Au (#225), Mg solute atom at an Au lattice site, coherent TB on (111),, with respect to the same site in the bulk | r2SCAN (VASP) (remark: not checked against measurements) | segregation energy in a hexagonally stacked layer 0.0 Å from the fault centre -0.003 eV | segregation energy in a cubic-stacked layer 2.4 Å from the fault centre -0.007 eV | segregation energy in a cubic-stacked layer 4.8 Å from the fault centre -0.005 eV
ScAl3 (#221), substitutional W on the Sc sublattice at an anti-phase boundary on (111), displacement vector 1/2[1-10], relative to its bulk site | r2SCAN (VASP) (remark: not checked against measurements; the reference site may not be converged) | E_site at d = 1.2 Å from the fault center (neighbors: 11 Al, 1 Sc) -0.890 eV | site energy at 3.5 Å from the fault center with 12 Al neighbors -0.170 eV | site energy at 5.9 Å from the fault center with 12 Al neighbors 0.058 eV | site energy at 8.3 Å from the fault center with 12 Al neighbors -0.069 eV
Cu (#225), magnesium as a solute on the (111) face, stepped (557) surface, unreconstructed, close-packed {100}-faceted steps, 12.4 Å terraces, Mg spacing 7.6 Å along the step, referenced to substitutional Mg on a mid-terrace top-layer Cu site | r2SCAN+rVV10 on rescaled PBEsol geometries (remark: not checked against measurements) | site energy of the solute embedded in the step edge in place of one copper atom -0.21 eV | site energy of the solute embedded in the lower terrace in place of a top-layer copper atom at the step foot 0.16 eV | site energy as a step-attached adatom (extra Cu atom referenced to the bulk) -0.16 eV | site energy of the solute adsorbed on the terrace, with a bulk reservoir for the extra copper atom 0.37 eV
GaP (#216), He interstitial at the (111) coherent twin boundary, rotation twin, 0 charge state, zero of energy at the guest's most stable bulk position | r2SCAN (VASP) (remark: not checked against measurements) | site energy E_site for a position adjacent to 3 Ga and 3 P, offset 0.1 Å from the middle of the fault toward the anion-polar face -0.226 eV | defect site energy at a distance of 3.6 Å from the central plane of the fault in the anion-face direction (coordination: 4 Ga) 0.001 eV | site energy at 6.7 Å from the fault center toward the cation face, next to 4 P 0.193 eV | defect site energy at a distance of 9.1 Å from the central plane of the fault in the anion-face direction (coordination: 4 P) 0.193 eV
Ru (#194), cobalt as a solute on the (0001) face, one Co atom for each 8.1 Å of step, square-microfaceted close-packed A step, on a non-reconstructed (01-19) vicinal face whose terraces average 10.5 Å across and are bounded alternately by A and B steps, measured from Co embedded mid-terrace in place of an outermost-layer Ru atom | RPBE on rescaled PBEsol geometries (remark: not checked against measurements) | site energy of the solute embedded in the step edge in place of one ruthenium atom -0.22 eV | site energy of the solute embedded in the lower terrace in place of a top-layer ruthenium atom at the step foot 0.12 eV | site energy as a step-attached adatom (extra Ru atom referenced to the bulk) -0.08 eV | site energy of the solute adsorbed on the terrace, with a bulk reservoir for the extra ruthenium atom 0.82 eV
BAs (#216), Zn solute atom at an B lattice site, coherent TB on (111),, rotation twin, q = -1, ΔE = E(defect at twin) − E(defect in bulk on the polar fault's lower-energy side) | HSE06 on r2SCAN geometries (VASP) (remark: not checked against measurements; uncertain by about 0.005 eV from the potential step across the fault) | segregation energy E_seg (negative if favourable) in locally hexagonal stacking, 1.1 Å from the fault centre on the anion-face side -0.089 eV | relative energy of the site with local cubic stacking 1.7 Å from the fault midplane on the cation-face side -0.068 eV
BP (#216), Zr solute atom at an B lattice site, coherent TB on (111),, rotation twin, q = +1, ΔE = E(defect at twin) − E(defect in bulk on the polar fault's lower-energy side) | HSE06 on r2SCAN geometries (VASP) (remark: not checked against measurements; uncertain by about 0.005 eV from the potential step across the fault) | segregation energy E_seg (negative if favourable) in locally hexagonal stacking, 1.0 Å from the fault centre on the anion-face side 0.245 eV | relative energy of the site with local cubic stacking 1.6 Å from the fault midplane on the cation-face side -0.071 eV
Ir (#225), tin as a solute on the (111) face, unreconstructed stepped (332) slab, type-B close-packed step edge with a triangular microfacet, terraces 12.5 Å across, 8.1 Å of step per Sn impurity, with Sn on an outermost-layer Ir site at the centre of the terrace taken as zero | r2SCAN+rVV10 on rescaled PBEsol geometries (remark: not checked against measurements) | site energy of the solute embedded in the step edge in place of one iridium atom -0.84 eV | site energy of the solute embedded in the lower terrace in place of a top-layer iridium atom at the step foot 1.30 eV | site energy as a step-attached adatom (extra Ir atom referenced to the bulk) -0.75 eV | site energy of the solute adsorbed on the terrace, with a bulk reservoir for the extra iridium atom -0.06 eV
InP (#216), Fe solute atom at an In lattice site, coherent TB on (111),, rotational twin, 0 charge state, energy at its bulk site set to zero | HSE06 on r2SCAN geometries (VASP) (remark: not checked against measurements) | segregation energy E_seg (negative if favourable) in locally hexagonal stacking, 1.3 Å from the fault centre on the anion-face side -0.006 eV | relative energy of the site with local cubic stacking 2.1 Å from the fault midplane on the cation-face side 0.000 eV
Mo (#229), magnesium as a solute on the (110) face, (5 4 -1) vicinal without reconstruction, 11.5 Å wide terraces separated by steps running along [1-11], Mg–Mg spacing 8.1 Å parallel to the steps, with respect to Mg replacing an outermost-layer Mo atom midway between steps | PBEsol (remark: not checked against measurements) | site energy of the solute embedded in the step edge in place of one molybdenum atom -0.27 eV | site energy of the solute embedded in the lower terrace in place of a top-layer molybdenum atom at the step foot 0.96 eV | site energy as a step-attached adatom (extra Mo atom referenced to the bulk) -0.49 eV | site energy of the solute adsorbed on the terrace, with a bulk reservoir for the extra molybdenum atom 0.14 eV
CdSe (#186), P replacing Se at the I_2 fault, (0001) plane,, charge state -1, relative to its bulk site on the lower-energy side of the polar fault | PBEsol on rescaled r2SCAN geometries (VASP) (remark: not checked against measurements; uncertain by about 0.01 eV from the potential step across the fault) | relative energy of the site in a cubic-stacked layer 0.4 Å from the fault centre towards the anion-terminated face 0.013 eV | relative energy of the site with local cubic stacking 3.1 Å from the fault midplane on the cation-face side -0.003 eV
AlN (#216), substitutional Si on the N site at the (111) intrinsic stacking fault, charge state -1, relative to its bulk site on the lower-energy side of the polar fault | r2SCAN (VASP) (remark: not checked against measurements; uncertain by about 0.02 eV from the potential step across the fault) | segregation energy E_seg (negative if favourable) in locally hexagonal stacking, 0.3 Å from the fault centre on the anion-face side 0.530 eV | segregation energy in a hexagonally stacked layer 2.2 Å from the fault centre towards the cation face 0.654 eV | relative energy of the site in a cubic-stacked layer 2.8 Å from the fault centre towards the anion-terminated face 0.086 eV | relative energy of the site with local cubic stacking 4.7 Å from the fault midplane on the cation-face side 0.485 eV | relative energy of the site with local cubic stacking 12.3 Å from the fault midplane on the cation-face side 0.523 eV
InSb (F-43m), interstitial Li at the intrinsic stacking fault on (111), charge +1, relative to its lowest site in the bulk on the polar fault's lower-energy side | PBEsol on rescaled r2SCAN geometries (VASP) (remark: not checked against measurements; uncertain by about 0.005 eV from the potential step across the fault) | defect site energy at a distance of 1.6 Å from the central plane of the fault in the anion-face direction (coordination: 3 Sb) 0.057 eV | defect site energy at a distance of 5.2 Å from the central plane of the fault in the anion-face direction (coordination: 4 Sb) -0.006 eV